Computed values

pair of bare Ru(0001) and, as its reference, amorphous SiO2 with 4.1 OH/nm², initial uptake of tricarbonyl(trimethylenemethane)ruthenium after the inhibitor 1-hexyne (100 Pa; a layer with a one-molecule gap in each cell wherever it stays), precursor at 10 Pa
functional: transition-state theory on optB88-vdW//r2SCAN+rVV10 (no better than guessing on published processes)
remark: r2SCAN+rVV10 missed its lab check on sticking probabilities; first steps on ideal surfaces, not a film's selectivity; one patch of a glass that a learned potential made; the reference surface relaxed to a lower form; the slab has a lower form; this approach missed its lab check on selectivity; uptake on Ru(0001) is rough
log10 of the uptake rate on Ru(0001) over that on SiO2 (150 °C): -27.2